{"formula": "Al4AsP2Sb", "sg": "Pmm2", "case": "-1% uniaxial strain along [010]", "xc": "PBE+D3", "volume [Å³ per atom]": 23.2}